First-principles data

Cs₂AgSbBr₆ double perovskite; r2SCAN+rVV10; splitting between the lowest and next conduction bands at the conduction band minimum: 2.39 eV; minimum splitting between the top two valence bands near the VBM: 1.08 eV; smallest principal effective mass of holes: 0.36 m_e; hole effective mass in the heaviest direction: 0.36 m_e; energy separation between the VBM and the opposite-spin valence band edge: 0.00 eV; VB1–VB2 splitting at the VBM: 1.18 eV
Na₂Se₂O₇ (space group P1̄, triclinic); r²SCAN; splitting between the lowest and next conduction bands at the conduction band minimum: 1.15 eV; minimum splitting between the top two valence bands near the VBM: 0.04 eV; smallest principal effective mass of holes: 5.72 m_e; hole effective mass in the heaviest direction: 23.04 m_e; energy separation between the VBM and the opposite-spin valence band edge: 0.00 eV; VB1–VB2 splitting at the VBM: 0.19 eV
Sn3WO6 (space group C2/c); r2SCAN+rVV10; splitting between the lowest and next conduction bands at the conduction band minimum: 0.23 eV; minimum splitting between the top two valence bands near the VBM: 0.00 eV; smallest principal effective mass of holes: 3.30 m_e; hole effective mass in the heaviest direction: 14.23 m_e; energy separation between the VBM and the opposite-spin valence band edge: 0.00 eV; VB1–VB2 splitting at the VBM: 0.30 eV
orthorhombic SrSnO3 (space group Pnma); r²SCAN; splitting between the lowest and next conduction bands at the conduction band minimum: 3.16 eV; minimum splitting between the top two valence bands near the VBM: 0.00 eV; smallest principal effective mass of holes: 1.92 m_e; hole effective mass in the heaviest direction: 2.34 m_e; energy separation between the VBM and the opposite-spin valence band edge: 0.00 eV; VB1–VB2 splitting at the VBM: 0.00 eV
Lu3AlO6 (space group R-3); r²SCAN; splitting between the lowest and next conduction bands at the conduction band minimum: 0.57 eV; minimum splitting between the top two valence bands near the VBM: 0.03 eV; smallest principal effective mass of holes: 2.44 m_e; hole effective mass in the heaviest direction: 3.37 m_e; energy separation between the VBM and the opposite-spin valence band edge: 0.00 eV; VB1–VB2 splitting at the VBM: 0.30 eV
CaY2S4 (space group Pnma); r2SCAN+rVV10; splitting between the lowest and next conduction bands at the conduction band minimum: 0.58 eV; minimum splitting between the top two valence bands near the VBM: 0.11 eV; smallest principal effective mass of holes: 0.37 m_e; hole effective mass in the heaviest direction: 2.84 m_e; energy separation between the VBM and the opposite-spin valence band edge: 0.00 eV; VB1–VB2 splitting at the VBM: 0.24 eV
Al₄CON₂ (space group Pmn2₁, orthorhombic); r²SCAN; splitting between the lowest and next conduction bands at the conduction band minimum: 1.46 eV; minimum splitting between the top two valence bands near the VBM: 0.30 eV; smallest principal effective mass of holes: 1.01 m_e; hole effective mass in the heaviest direction: 1.90 m_e; energy separation between the VBM and the opposite-spin valence band edge: 0.00 eV; VB1–VB2 splitting at the VBM: 0.47 eV
CaFe2O4-type SrIn₂O₄; r2SCAN+rVV10; splitting between the lowest and next conduction bands at the conduction band minimum: 1.95 eV; minimum splitting between the top two valence bands near the VBM: 0.00 eV; smallest principal effective mass of holes: 2.67 m_e; hole effective mass in the heaviest direction: 8.74 m_e; energy separation between the VBM and the opposite-spin valence band edge: 0.00 eV; VB1–VB2 splitting at the VBM: 0.04 eV